First-principles data

## 2H-carborundum in P6_3mc, No. 186, neutral lithium at an interstitial site, under -0.75% of biaxial strain in the (0001) plane, 48-atom cell, Si-rich
DFT (PBEsol) results
remark: doubtful: it includes the strain energy of another functional's geometry
energy of formation: 3.1 eV

## trigonal Al2AsGa6P7 in P3m1, No. 156, neutral vacancy on the aluminum sublattice (next to 4 P), 48-atom cell, from the pure elements
DFT-LDA results
remark: doubtful: it includes the strain energy of another functional's geometry
energy of formation: 5.1 eV

## hexagonal Al5Ni2 in P6_3/mmc, No. 194, neutral nitrogen at an interstitial site, 28-atom cell, Ni-rich
DFT-LDA results
remark: doubtful: it includes the strain energy of another functional's geometry
energy of formation: -1.0 eV

## monoclinic Si (elemental silicon) in C2/m, No. 12, neutral vacancy (site 2 of 4), 48-atom cell, from the pure elements
EDIP (force field) results
energy of formation: 2.9 eV